Computed values

| formula | symmetry | case | functional | result |
|---|---|---|---|---|
| WMoTe4 | - | sheet | PBE | E_vac − E_CBM 3.72 eV |
| SnZrS₂Se₂ | #156 | - | PBE+D3(BJ) | density ρ 5.027 g/cm^3; mean distance to the closest neighbouring atom 2.618 Å; a-axis lattice constant 3.718 Å; lattice parameter c 11.92 Å; mean distance d_avg of the 6 nearest atoms from the Zr site 2.628 Å |
| ScLaTiAlO₆ | #146 | - | r²SCAN | magnetization M 0.10 μB/atom |
| MgYV₂O₆ | #4 | - | r²SCAN | magnetization M 0.30 μB/atom |